Simulation summary

We ran CCSD(T)//ωB97X-D3(BJ) on the gas-phase DI channel e⁻ + ZrCl(NH2)2 → 2e⁻ + Zr(NH2)2⁺ + Cl (remark: not checked against measurements) and found that its 0 K thermochemical threshold energy is 11.51 eV.
We ran B2GP-PLYP-D3(BJ)//ωB97X-D3(BJ) on the formation of the SOF2⁺/F⁻ ion pair in electron collisions with free SOF3 molecules (remark: not checked against measurements) and found that its 0 K thermochemical threshold energy is 9.73 eV.
When the formation of the FeO⁺/Br⁻ ion pair in electron collisions with free FeOBr molecules is calculated with r2SCAN-D4//ωB97X-D3(BJ) (remark: not checked against measurements), the 0 K thermochemical threshold energy is 8.85 eV.
We ran B2GP-PLYP-D3(BJ)//ωB97X-D3(BJ) on dissociative electron attachment to gas-phase MoF4Cl2 yielding Cl⁻ and MoF4Cl (remark: not checked against measurements) and found that its 0 K thermochemical threshold energy is -1.56 eV.
When the gas-phase dissociative electron attachment e⁻ + Sn(OH)2 → Sn(OH)⁻ + OH is calculated with r2SCAN-D4//ωB97X-D3(BJ) (remark: not checked against measurements), the 0 K thermochemical threshold energy is 3.08 eV.
When the gas-phase dissociative electron attachment e⁻ + ZnEt2(PMe3) → ZnEt(PMe3)⁻ (as loosely held pieces) + C2H5 is calculated with ωB97M-V//ωB97X-D3(BJ) (remark: not checked against measurements), the 0 K thermochemical threshold energy is 2.14 eV.
We ran ωB97M-V//ωB97X-D3(BJ) on the gas-phase dissociative ionization e⁻ + Te(SiMe3)F → TeF⁺ + SiMe3 + 2 e⁻ (remark: not checked against measurements) and found that its 0 K thermochemical threshold energy is 12.06 eV.
When the gas-phase ion-pair formation e⁻ + AlCl2 → AlCl⁺ + Cl⁻ + e⁻ is calculated with B2GP-PLYP-D3(BJ)//ωB97X-D3(BJ) (remark: not checked against measurements), the 0 K thermochemical threshold energy is 8.62 eV.
When the gas-phase dissociative electron attachment e⁻ + SiH3(nPr) → SiH3⁻ + nPr is calculated with ωB97M-V//ωB97X-D3(BJ) (remark: not checked against measurements), the 0 K thermochemical threshold energy is 2.19 eV.
We ran PBE0-D3(BJ)//ωB97X-D3(BJ) on the gas-phase dissociative ionization e⁻ + SbCl2(NHMe) → SbCl(NHMe)⁺ + Cl + 2 e⁻ (remark: not checked against measurements) and found that its 0 K thermochemical threshold energy is 10.51 eV.
We ran PBE0-D3(BJ)//ωB97X-D3(BJ) on dissociative electron attachment to gas-phase RuF3(OH) yielding F⁻ and RuF2(OH) (remark: not checked against measurements; a ground state's spin is unsure) and found that its 0 K thermochemical threshold energy is 0.25 eV.
We ran B2GP-PLYP-D3(BJ)//ωB97X-D3(BJ) on the electron-impact fragmentation of VO2(OH) gas into the positive ion VO2⁺ and the negative ion OH⁻ (remark: not checked against measurements) and found that its 0 K thermochemical threshold energy is 11.08 eV.